{"formula": "breaking of the Ga-O bond in [Ga(OH)3-OSi(OH)3]⁻ (a model cluster for gallium silicate) by HF in aqueous solution", "case": "3 additional explicit water molecules, 1 M etchant, pathway in which the metal first binds the incoming group", "xc": "PBE0-D3(BJ)/SMD//B3LYP-D4", "remark": "this method missed its lab check; in ωB97M-V/SMD it lies below a neighboring minimum, so is no barrier from that side; includes the metal's uptake of water; the metal may hold too few waters; forms with a further bridge, which can be much lower, were left out", "ΔG(TS3, Ga–O cleavage) vs. separated reactants at 25 °C [kJ/mol]": 4.9}
{"formula": "5-layer stack of BN in Ab Ca Ab Ca Ab stacking", "case": "stacking order: bottom → top, anions: uppercase", "xc": "rev-vdW-DF2", "remark": "not checked against measurements", "lattice constant set equal to that of the freestanding monolayer [Å]": 2.509, "binding energy per interface between layers [meV/Å^2]": 21.33, "Δφ (electrostatic potential in vacuum, above minus below) [mV]": 0.0, "out-of-plane 2D polarization (positive upward) [pC/m]": 0.000}
{"formula": "[MoO3(OH)]⁻ + C2H6O2 = [MoO3(C2H5O2)]⁻ + H2O (aqueous)", "case": "ligand, in any protonation state: ethylene glycol", "xc": "DLPNO-CCSD(T)/CBS//B3LYP-D4 plus ωB97M-V/SMD solvation with no outer waters", "remark": "not checked against measurements, and ωB97M-V/SMD's mean absolute error on binding constants is 8.1 log units", "log10 equilibrium constant (25 °C)": -1.4}
{"formula": "nitrided SiO2 on the (0001) and (000-1) faces of 4H-SiC", "case": "C atom (bonded to 1 O at 1.43 Å and 3 Si at 1.88 to 1.95 Å; bonded to the added O; 0.7 Å into the 4H-SiC from the interface at the C face (000-1) of 4H-SiC) at interstitial O (charge -2; 0.6 Å into the amorphous SiO2 from the interface at the C face (000-1) of 4H-SiC) in a stack", "xc": "r2SCAN ΔSCF on HSE06 geometries", "remark": "atoms' shifts narrowly missed their lab check; one small model of the interface; a lower structure may be missing", "defect-induced shift in the C 1s binding energy of the same atom [eV]": -1.73}
{"formula": "the gas-phase reaction TiCl4(thf) → TiCl4 + THF", "case": "thf: tetrahydrofuran", "xc": "r2SCAN-D4//PBE0-D3(BJ)", "remark": "not checked against measurements", "bond dissociation enthalpy at 298 K [kJ/mol]": 53.4}
{"formula": "reaction MoO2I2(g) + 2/3 NH3(g) → Mo(s) + 1/3 N2(g) + O2(g) + 2 HI(g)", "xc": "CCSD(T) with measured sublimation enthalpies", "heat of reaction at 298 K (ΔH) [eV]": 4.89}
{"formula": "amorphous HfO2 with 6.7 OH per nm²", "case": "reaction O-H* + HfCp(NMe2)3 → O-Hf(C5H5)(NMe2)2* + HNMe2 (HfCp(NMe2)3 = (cyclopentadienyl)tris(dimethylamido)hafnium) at a full inhibitor layer of ethanol (bound by EtOH + OH* → C2H5O* + H2O; 5.9 per nm²), less one molecule per cell,, 1.19 nm² cell, gas at 10 Pa", "xc": "transition-state theory on HSE06-D3(BJ)//r2SCAN+rVV10", "remark": "not checked against measurements; one patch of a glass that a learned potential made; with estimated vibrations", "log10 of the net rate per site in s⁻¹ at 150 °C, for this reaction in the absence of competing ones": -24.4, "log10 of the net rate per site in s⁻¹ at 250 °C, for this reaction in the absence of competing ones": -21.1, "log10 of the net rate per site in s⁻¹ at 350 °C, for this reaction in the absence of competing ones": -18.9}
{"formula": "4H-SiC (0001) surface with the remaining sites H-covered", "case": "reaction SiH2(g) → SiH2* (addition to dangling bonds; one Si atom bonds to the bare site) at a bare Si atom, H adsorbed on a neighbouring Si atom, 0.98 nm² slab cell", "xc": "r2SCAN+rVV10", "Si-Si bond length of the newly formed bond in the product [Å]": 2.35}
{"formula": "1L-Ga2S3 (α-In2Se3 type)", "case": "in a form that is polar, but stacked as AbBaC, on the polar form's lattice", "xc": "PBEsol", "remark": "not checked against measurements", "energy relative to the polar phase [meV per 5-atom cell]": 7.15}
{"formula": "isolated neutral Sn–Hg diatomic system", "case": "lowest-lying state found, measured from the free-atom dissociation limit", "xc": "scalar-relativistic r2SCAN", "remark": "not checked against measurements", "pair interaction energy at an interatomic distance of 0.4 Å [eV]": 8680.3, "pair interaction energy at an interatomic distance of 0.45 Å [eV]": 6062.8, "pair interaction energy at an interatomic distance of 0.5 Å [eV]": 4385.8, "pair interaction energy at an interatomic distance of 0.6 Å [eV]": 2463.6, "pair interaction energy at an interatomic distance of 0.7 Å [eV]": 1426.8, "pair interaction energy at an interatomic distance of 0.8 Å [eV]": 849.9}
{"formula": "interstitial H at the coincidence interface of Si-terminated CoSi2(111) with N-terminated wurtzite AlN(000-1)", "case": "A = 1.10 nm² per solute, coincidence lattice of 9:13 surface meshes, azimuthal rotation 13.9°, AlN strained by 0.7% and 0.7%", "xc": "PBEsol", "remark": "not checked against measurements; an idealized interface, with no sites tried inside the AlN", "segregation energy at the most stable site, relative to an interstitial site in bulk CoSi2 (negative = favourable) [eV]": -1.04}
{"formula": "monolayer of GeS isostructural with SnS", "case": "initially polar structure relaxed at -2% armchair strain and fixed zigzag cell length", "xc": "PBEsol", "remark": "not checked against measurements", "calculated band gap [eV]": 1.17}
{"formula": "β-silicon nitride", "sg": "P63/m", "case": "(V_N–B_Si) defect complex, charge state 0, Cs symmetry", "xc": "RPBE at r2SCAN's lattice", "mean separation of the defect's boron atom from 3 neighbouring nitrogen atoms [Å]": 1.488}
{"formula": "α-cristobalite SiO2(101) with 4.9 Cl per nm²", "case": "inhibitor layer of aniline (bound by aniline + Cl* → C6H6N* + HCl), 1.63 nm² cell", "xc": "HSE06-D3(BJ)//r2SCAN+rVV10", "remark": "r2SCAN+rVV10 missed its lab check on layers' densities and losses; this layer may not form", "differential reaction energy per molecule between coverages of 0 and 0.6 nm⁻² [eV]": 0.05, "differential reaction energy per molecule between coverages of 0.6 and 1.2 nm⁻² [eV]": -0.04, "differential reaction energy per molecule between coverages of 1.2 and 1.8 nm⁻² [eV]": -0.12, "differential reaction energy per molecule between coverages of 1.8 and 2.5 nm⁻² [eV]": -0.11, "differential reaction energy per molecule between coverages of 2.5 and 3.1 nm⁻² [eV]": 0.05, "differential reaction energy per molecule between coverages of 3.1 and 3.7 nm⁻² [eV]": -0.20}
{"formula": "amorphous Al2O3 surface with 7.2 OH groups per nm² after bis(tert-butylimido)bis(dimethylamido)molybdenum reacts with O-H* to form O-Mo(NtBu)2(NMe2)* and release dimethylamine", "case": "reaction Mo(NtBu)2(NMe2)* + H2 → MoH(NtBu)(NHtBu)(NMe2)*, simulation cell cross-section 2.22 nm²", "xc": "r2SCAN+rVV10", "remark": "one patch of a glass that a learned potential made; the precursor's own reaction is doubtful; the slab has a lower form", "interatomic distance across the newly formed H–N bond in the relaxed product [Å]": 1.03, "interatomic distance across the newly formed Mo–H bond in the relaxed product [Å]": 1.74}
{"formula": "GaN (gallium(III) nitride)", "case": "Ta_Ga center, direction-averaged, q = +2, n_def = 1e20 cm⁻³, carrier-phonon scattering not included", "xc": "PBEsol (partly with r2SCAN force constants) + T-matrix and Boltzmann transport", "remark": "the same calculation in r2SCAN missed its lab check on dopants that give free carriers; the defect's scattering is probably a little low; from a small supercell, whose images affect the defect strongly", "kL (T = 200 K) [W m⁻¹ K⁻¹]": 134, "kL (T = 400 K) [W m⁻¹ K⁻¹]": 76.3, "kL (T = 600 K) [W m⁻¹ K⁻¹]": 55.8}
{"formula": "diamond cubic Si", "sg": "Fd-3m", "case": "Cu on Si's site, charge -2, spin 1/2, about Cs symmetry, nucleus: Si with 4 Si at 2.36 to 2.37 Å, 3.94 Å from the atom with the most spin, mean of 2 alike", "xc": "HSE06", "net spin within the atom's Voronoi cell [electrons]": 0.027, "Ns↑ − Ns↓ in the atom's PAW sphere [electrons]": 0.003, "p-orbital spin population in the atom's PAW sphere [electrons]": 0.010, "Nd↑ − Nd↓ in the atom's PAW sphere [electrons]": 0.001}
{"formula": "bare Cu(111)", "case": "(cyclopentadienyl)tris(dimethylamido)hafnium adsorbed on a full inhibitor layer of methanesulfonic acid (bound by MeSO3H → CH3SO3* + ½ H2; 5.4 per nm²), less one molecule per cell,, 1.48 nm² cell", "xc": "r2SCAN+rVV10", "remark": "the reference layer relaxed to a lower form", "minimum H(molecule)–O(inhibitor) distance [Å]": 2.33, "h(Hf) of the precursor above the uppermost heavy atom of the unperturbed layer [Å]": 3.1, "Q_Bader(adsorbate) [e]": 0.08}
{"formula": "the aqueous cleavage of the Si-H bond of Si(OH)F2-H by HF2⁻", "case": "3 further explicit waters, etchant at 1 mol/L, an alternative to the lowest path found, associative path", "xc": "ωB97M-V/SMD//B3LYP-D4", "remark": "this method missed its lab check", "activation free energy at 25 °C (largest rise from the reactants or any earlier minimum) [kJ/mol]": 61.5}
{"formula": "gaseous TiOF⁻", "case": "triplet, anion of: fluorooxotitanium", "xc": "ωB97X-D3(BJ)", "remark": "a ground state's spin is unsure", "R_Ti–O [Å]": 1.660, "R_Ti–F [Å]": 1.900, "F-Ti-O bond angle [deg]": 126}
{"formula": "one Hf atom on suspended single-layer 1H-MoS2 containing one Mo vacancy", "case": "at its landing site", "xc": "r2SCAN+rVV10", "remark": "this method missed its lab check", "atom-to-midplane distance of the sheet [Å]": 0.00}
{"formula": "unsupported (001) nanosheet comprising 6 cationic layers of orthorhombic Pca21-HfO2", "case": "polar axis c, 1×2 cell, with 2 × (OH⁻ added on the positive face and H⁺ added on the negative face), doped with 1 La for Hf and 1 F for O per 52 Å² cell, dopants in the outermost cation layer at the polarization's negative face", "xc": "PBEsol on r2SCAN+rVV10 geometries", "remark": "not checked against measurements; sensitive to the arrangement of H", "doping-induced change in the vacuum level difference (positive polar surface minus negative polar surface) [eV]": 0.20}
{"formula": "substitutional Cl on Ti sites at the (113) twin boundary of C54-TiSi2", "case": "most stable site, one solute atom per 0.72 nm², with a the shortest axis and c the longest", "xc": "r²SCAN", "solute-to-nearest-Ti distance for the Cl solute [Å]": 2.45, "solute-to-nearest-Si distance for the Cl solute [Å]": 2.65, "Bader charge on the Cl solute atom [e]": -0.74, "Cl solute Voronoi volume [Å^3]": 18.2}
{"formula": "V_O in a TaN(001)/m-HfO2(001)/TaN(001) stack", "case": "in the m-HfO2 dielectric, 8.9 Å from the terminating plane of the electrode at interface 2, first shell of 3 Hf, density per area 7.5×10¹³ cm⁻²", "xc": "LAK", "remark": "one site in one model", "charge state at the electrode Fermi level [e]": 0.00}
{"formula": "Pb-doped m-Hf0.5Zr0.5O2 (P21/c), 3.12 cat% Pb, with 1.56% compensating O vacancies", "case": "cell and ions relaxed to zero stress, single Zr16Hf15PbO63 SQS cell", "xc": "r2SCAN+rVV10", "lattice angle β [deg]": 98.9, "cell volume normalized per cation site [Å^3]": 34.71}
{"formula": "Hf-substituted perovskite SrTiO3 (1 Hf on Ti sites per 4 formula units)", "case": "(111) film, 0% epitaxial strain, P1 structure", "xc": "HSE06 on r2SCAN+rVV10 geometries", "remark": "not checked against measurements; for one orientation of the dopants", "calculated band gap [eV]": 3.71}
{"formula": "parallel bilayer of H-MoTe2 in AbA AbA stacking", "case": "stacking order: bottom → top, anions: uppercase", "xc": "HSE06-D3(BJ) on r2SCAN+rVV10 geometries", "remark": "not checked against measurements; sensitive to the layer spacing, which this method didn't relax", "E − E(AbA BcB) [meV per unit cell]": 179.80}
{"formula": "amorphous-phase Si4O5N2", "case": "reaction Si-O + NH3 → Si-NH2 + H-O of one molecule with one Si-O bond, for one representative 1.61 Å Si–O bond, attacked Si coordinated by 3 O and 1 N, leaving O by 2 Si, Si–O–Si angle 149°", "xc": "r2SCAN+rVV10", "remark": "a learned potential made the glass", "ΔZPE of the pre-reaction complex (vs. free molecule + bare glass) [eV]": 0.14, "ΔE_ZPE at the TS (vs. free gas + empty glass) [eV]": 0.05}
{"formula": "amorphous In-Ga-Zn-O (In:Ga:Zn = 2:1:3)", "case": "Zn atom (bonded to 4 O; to 5 O without the defect; 3.13 Å from the defect) at an O vacancy holding one H (charge -1; as H on metal; the missing O was bonded to 1 In and 2 Zn; nearest metals Zn at 1.9 Å, Zn at 2.2 Å, In at 2.4 Å, In at 2.8 Å and Zn at 3.1 Å)", "xc": "LAK on r2SCAN geometries", "remark": "such values missed their lab check; a learned potential made the glass; it may ionize in a larger cell; metals trap two of the electrons, and in HSE06 such forms are almost never as stable as charge +1", "C_Q(⁶⁷Zn) [MHz]": -20.0}
{"formula": "HfO2/SiO2/Si(001)", "case": "O atom (bonded to 1 Si at 1.64 Å and 1 As at 1.83 Å with an angle of 147°; bonded to the added As; at the Si/SiO2 interface at the channel's upper face) at a Si dangling bond (backed by two Si and one O) with As in place of the Si (charge 0; 0.5 Å into the Si from the Si/SiO2 interface at the channel's upper face) in a stack", "xc": "HSE06 ΔSCF", "remark": "atoms' shifts narrowly missed their lab check; one small model of the interface", "defect-induced shift in the O 1s binding energy of the same atom [eV]": -0.54}
{"formula": "short-circuited Pd/BaTiO3/Pd heterostructure (tetragonal P4mm film, all layers (001)-oriented)", "case": "17 cation planes thick, ending in TiO2, fcc Pd strained to fit the film, abrupt single-domain model", "xc": "PBEsol on r2SCAN+rVV10 geometries", "remark": "the same calculation in r2SCAN+rVV10 missed its lab check; carriers spilled into the film in r2SCAN+rVV10, so barriers and fields reflect a pinned band edge, not the interface; includes any change in the interface's bonding", "electron barrier change ΔΦn upon polarization switching (away from the electrode minus toward it) [eV]": 0.55}
{"formula": "H-loss channel forming Ge(NH2)⁻ in DEA to gaseous GeH(NH2)", "xc": "ωB97M-V//ωB97X-D3(BJ)", "remark": "not checked against measurements", "reaction threshold energy from thermochemistry at 0 K [eV]": 2.76}